Compound, Case, Method, Remark, Passivation reaction energy (negative if exothermic) exchanging atoms with orthorhombic S8 (Fermi level at mid-gap of 4H-SiC) [eV], "Passivation reaction energy (negative if exothermic) from H2S, releasing H2 (Fermi level at mid-gap of 4H-SiC) [eV]"
O vacancy with added S near the interface of nitrided SiO2 on the polar faces of 4H-SiC, 0.9 Å past interface 1 into nitrided amorphous SiO2 on the 4H-SiC(0001) Si face, HISS, one site in one model; not checked against measurements, -2.17, -1.67